{"compound": "TiO2 glass", "system": "one Ne atom, guest in the most stable position of one cell, its centre 2.33 Å from the nearest atom of the empty glass, nearest guest–host pair Ne–O at 2.44 Å", "method": "r2SCAN on r2SCAN+rVV10 geometries", "remark": "not checked against measurements; a learned potential made the glass", "insertion energy (from the gas phase, negative when bound) [eV]": 0.33}
{"compound": "amorphous GeS2", "system": "one Ar atom, at one cell's lowest site, centred 3.35 Å from the nearest atom of the undisturbed glass, closest contact Ar to S 3.40 Å", "method": "rev-vdW-DF2 on r2SCAN+rVV10 geometries", "remark": "not checked against measurements; a learned potential made the glass", "insertion energy (from the gas phase, negative when bound) [eV]": -0.17}
{"compound": "Si36N22C28H54 model of a-SiCN:H at 39 at% H", "system": "one He atom, guest in the most stable position of one cell, its centre 2.82 Å from the nearest atom of the empty glass, nearest guest–host pair He–H at 2.82 Å", "method": "rev-vdW-DF2 on r2SCAN+rVV10 geometries", "remark": "not checked against measurements; the glass is a bond-switching model", "insertion energy (from the gas phase, negative when bound) [eV]": -0.05}
{"compound": "Ni atom inserted into amorphous Si3N4", "system": "q = +1, midgap Fermi level, mean over the most stable site in each supercell", "method": "DD-PBE0 on r2SCAN geometries", "remark": "not checked against measurements; a learned potential made the glass; the guest binds to a flaw of the glass in some cells", "solution energy with a gas-phase Ni atom as reference [eV]": -2.83}
{"compound": "Zr", "space_group": "P63/mmc, no. 194", "system": "Mo_Zr", "method": "PBEsol on r2SCAN geometries", "remark": "not checked against measurements", "Mo defect formation energy (reference: elemental bulk Mo) [eV]": 1.13}
{"compound": "organosilica glass (SiCOH) with equimolar CH3 and Si (model composition Si22C22O33H66)", "system": "one NH3 molecule, guest in the most stable position of one cell, its centre 2.37 Å from the nearest atom of the empty glass, nearest guest–host pair H–O at 2.27 Å", "method": "r2SCAN on r2SCAN+rVV10 geometries", "remark": "not checked against measurements; the glass is a bond-switching model", "insertion energy (from the gas phase, negative when bound) [eV]": -0.22}
{"compound": "excess Cu atom in borophosphosilicate glass with B/Si = 3/14 and P/Si = 2/14", "system": "charge 0 e, most stable site in each amorphous cell, cell-averaged", "method": "HSE06 on r2SCAN geometries", "remark": "not checked against measurements; the glass is a bond-switching model", "solution energy with a gas-phase Cu atom as reference [eV]": -0.39}
{"compound": "an extra Mo atom in amorphous Nb2O5", "system": "charge 0, mean over cells' lowest sites", "method": "PBEsol on r2SCAN geometries", "remark": "not checked against measurements; a learned potential made the glass", "solution energy with respect to elemental bulk Mo [eV]": 0.54, "solution energy with a gas-phase Mo atom as reference [eV]": -6.58}
{"compound": "Al", "space_group": "Fm-3m", "system": "interstitial F, most stable site, F next to 4 Al, F taken from HF with release of H2", "method": "r2SCAN+rVV10 on rescaled r2SCAN geometries", "remark": "not checked against measurements", "solution energy without ZPE correction [eV]": 0.60, "energy of dissolution (r2SCAN ZPVE included) [eV]": 0.52}
{"compound": "NiSi", "space_group": "Pnma, no. 62", "system": "Sn_Si", "method": "optB86b-vdW on r2SCAN geometries", "remark": "not checked against measurements", "solution energy of Sn relative to bulk Sn and bulk Si [eV]": 1.24}
{"compound": "MoN", "space_group": "Pnma, no. 62", "system": "Ag_Mo, element-rich limits at μi = μi(pure element) or where a vacancy formation energy reaches zero, other compounds neglected", "method": "PBEsol on r2SCAN geometries", "remark": "not checked against measurements; the perfect host can distort, which makes this less sure", "defect formation energy of dissolved Ag, Mo-rich chemical potentials, bulk Ag reference [eV]": 3.76, "defect formation energy of dissolved Ag, N-rich chemical potentials, bulk Ag reference [eV]": 2.69}
{"compound": "Al3Sc", "space_group": "Pm-3m, no. 221", "system": "H_i, minimum-energy configuration, H uptake from H2 gas", "method": "RPBE on rescaled r2SCAN geometries", "remark": "not checked against measurements", "solution energy without ZPE correction [eV]": 0.81, "energy of dissolution (r2SCAN ZPVE included) [eV]": 0.86}